DFT results

Cl1 Ga1 Te1 (Pnnm), temperature: 300 K by r2SCAN+rVV10 → median heat-carrier speed in the most thermally conductive direction 1.4 km s⁻¹, κ-weighted median phonon lifetime for transport along the most conductive direction 10 ps
YN (P63/mmc), at 300 K by r2SCAN meta-GGA → median heat-carrier speed in the most thermally conductive direction 3.4 km s⁻¹, κ-weighted median phonon lifetime for transport along the most conductive direction 29 ps
I3 Y1 (R-3), temperature: 300 K by r2SCAN+rVV10 → median group speed of heat-carrying modes in the direction of poorest heat conduction 0.81 km s⁻¹, median τ of heat-carrying phonons along the direction of lowest κ 13 ps
NdCrS3 (Pnma), at 600 K by r2SCAN meta-GGA → median group speed of heat-carrying modes in the direction of poorest heat conduction 2.1 km s⁻¹, median τ of heat-carrying phonons along the direction of lowest κ 6.9 ps